transition-state theory on r2SCAN+rVV10 run on clean Ru(0001) surface, reaction MoCl5 → MoCl4* + Cl* at a full inhibitor layer of butanal (bound by butanal → C4H7O* + ½ H2; 3.8 per nm²), less one molecule per cell,, 10 Pa gas pressure, 1.57 nm² cell (remark: not checked against measurements; from a constrained structure, not a true saddle; the inhibitors move aside, over an unknown barrier; the product can fall back, so it assumes a further step that takes 1 s; with estimated vibrations) finished: log10 of the site-normalized net reaction rate in s⁻¹ at 250 °C, with competing channels neglected = 0.1, log10 of the site-normalized net reaction rate in s⁻¹ at 400 °C, with competing channels neglected = 0.2, log10 of the site-normalized net reaction rate in s⁻¹ at 550 °C, with competing channels neglected = 0.3
rev-vdW-DF2//r2SCAN+rVV10 run on a rearranged form of amorphous InGaZnO4 with OH, after replacing 3.4 OH per nm² by Cl, 1.16 nm² cell (remark: a rebuilt layer, which a real surface needn't reach; one patch of a glass that a learned potential made) finished: vacuum level shift relative to the unmodified surface, referenced to the electrostatic potential deep in the slab = 0.73 eV
HSE06-D3(BJ)//r2SCAN+rVV10 run on hydroxylated anatase TiO2(001) carrying 4.7 singly coordinated OH per nm², etch step HF(g) → F (on 1 Ti) + H (on 1 O) (HF splitting its H-F bond, starting over Ti and O), periodic surface cell, 1.28 nm² in area (remark: not checked against measurements; other bonds change too) finished: energy of the lowest-lying product found for the same dissociation relative to the separated reactants (connectivity may differ from that written) = -0.59 eV
HSE06-D3(BJ)//r2SCAN+rVV10 run on Si0.5Ge0.5(100) 2×1 with a single H bonded to each dimer atom, etch step (*Ge)2(*GeH)SiF + HF(g) + H2O(g) → (*Ge)2SiF2 + *GeH2 + H2O(g) (HF breaking the Si-Ge dimer bond, with H2O as the proton's relay), 1.22 nm² cell, Si site starting with one 1.61 Å bond to F and 2.38, 2.39 and 2.45 Å bonds to Ge (remark: not checked against measurements; one random arrangement of the alloy) finished: E_coads of both molecules before reaction (negative if bound) = -0.79 eV, reaction energy at infinite separation of both reactants and products = -1.28 eV, E(adsorbed products) − E(separated reactants) = -1.47 eV, energy to desorb the gaseous product = 0.19 eV
rev-vdW-DF2 on r2SCAN+rVV10 geometries run on a-SiBCN containing 8 at.% H (Si28B24N54C8H10 cell), reaction B-C + H2O → B-OH + H-C of one molecule with one B-C bond, one representative bond, d(B–C) = 1.61 Å, attacked B bound to 2 N + 1 C, leaving C to 1 B + 3 Si, angles to the bond at C = 102°, 110°, 132° (remark: not checked against measurements; the glass is a bond-switching model; this glass's gap and easiest reactions may be those of defects) finished: insertion energy of the intact molecule from the gas phase to a site beside the bond in the empty glass = -0.64 eV
scalar-relativistic ωB97M-V run on isolated system of two neutral thallium atoms, pair energy minus the sum of the isolated-atom energies, lowest state found (remark: not checked against measurements) finished: interatomic potential energy U(r) at r = 1 Å = 416.7 eV, interatomic potential energy U(r) at r = 1.1 Å = 269.5 eV
r2SCAN meta-GGA run on zinc-blende GaP in F-43m, vacancy of Ga next to interstitial H, charge 0, C3v symmetry, atom: the defect's H, with 1 P as neighbours (remark: a nearby empty level may soften the modes too much) finished: Einstein frequency along the stiffest axis (all other atoms fixed) = 2354 cm^-1, middle principal Einstein frequency of the atom with the rest of the lattice held fixed = 609 cm^-1, lowest vibrational wavenumber from the single-atom partial Hessian (all other atoms frozen) = 606 cm^-1
DD-PBE0 on HSE06 geometries run on alpha-quartz SiO2, selenium-on-oxygen substitution, charge -1, spin 1/2, about C1 symmetry, nucleus: O with 2 Si at 1.60 to 1.61 Å, 3.47 Å from the atom with the most spin (remark: this charge is never the stable one) finished: isotropic ¹⁷O HFCC = -10.1 MHz, anisotropic part b of the ¹⁷O hyperfine interaction (A∥ = a_iso + 2b) = -0.89 MHz, ¹⁷O quadrupole coupling constant = -5.48 MHz, site spin magnetisation (Voronoi-cell integration) = 0.022 electrons